1. Al$_{2}$GaIn$_{3}$Sb$_{6}$ (Pmm2, #25): hybrid DFT (HSE06) calculated direct gap E$_{g}$,dir 0.865 eV, orientationally averaged effective hole mass (harmonic average) 0.110 mₑ
2. NbSe$_{4}$Y (C2/c, #15), (010)-plane biaxial strain: +1%: hybrid DFT (HSE06) calculated direct gap E$_{g}$,dir 0.682 eV, ΔE vs. the undeformed cell 1.959 meV atom⁻¹, mean in-plane stress σ$_{∥}$ (positive = tensile) 1.259 GPa
3. B$_{3}$N$_{2}$P (C222, #21): hybrid DFT (HSE06) calculated direct gap E$_{g}$,dir 2.400 eV
4. ordered PbS$_{0.25}$Se$_{0.5}$Te$_{0.25}$ (P2/m, #10), (001)-plane biaxial strain: -1.6%: DFT (r2SCAN) calculated direct gap E$_{g}$,dir 0.347 eV
5. CaCdK$_{2}$Sb$_{2}$ (P-4m2, #115): PBEsol+D3(BJ) calculated direct gap E$_{g}$,dir 0.679 eV
6. ordered WAl$_{0.5}$Ga$_{0.5}$S$_{4}$ (Cm, #8), strained +4.5% in shear between [010] and [100]: hybrid DFT (HSE06) calculated direct gap E$_{g}$,dir 1.027 eV
7. La$_{2}$OSe$_{2}$ (Ibam, #72): DD-PBE0+SOC calculated direct gap E$_{g}$,dir 1.887 eV
8. GeIKO$_{6}$ (P312, #149), +2.4% uniaxial strain parallel to [1-100]: r2SCAN+D3(BJ) calculated direct gap E$_{g}$,dir 3.451 eV